Simulation summary

r2SCAN gives V_Ga near the interface of Al₂O₃ with the (110) face of In₀.₅Ga₀.₅As (In₀.₅Ga₀.₅As side of interface 1 (upper (110) face, against Al₂O₃), 5.0 Å deep, coordinated by 4 As) (remark: one site in one model; one charge is only metastable; not converged with the cell's size; the same calculation in HSE06 missed its lab check) a -1/-2 CTL relative to the In₀.₅Ga₀.₅As VBM of -0.03 eV.